| formula | space group | method | reflectance (λ = 450 nm) [%] | reflectance (λ = 550 nm) [%] | reflectance (λ = 633 nm) [%] | reflectance (λ = 650 nm) [%] |
|---|---|---|---|---|---|---|
| La$_{2}$Pd$_{5}$Zn$_{2}$ | P4/mmm | r2SCAN | 49 | 43 | 48 | 50 |